Computed values

## TaZr4C4 in I4/m
SevenNet-0 (machine-learned potential) results
elastic modulus C44: 59.29 GPa
Hill-averaged Poisson ratio: 0.305
longitudinal wave velocity of the polycrystalline aggregate: 6.456 km/s
transverse acoustic velocity vT in polycrystalline form: 3.418 km/s
θD from the mean sound velocity: 470.1 K

## CdZn4SeTe4 in R3m
PET-OMat-S+D3(BJ) (machine-learned potential) results
elastic modulus C44: 14.99 GPa
Hill-averaged Poisson ratio: 0.331
longitudinal wave velocity of the polycrystalline aggregate: 3.543 km/s
transverse acoustic velocity vT in polycrystalline form: 1.780 km/s
θD from the mean sound velocity: 195.1 K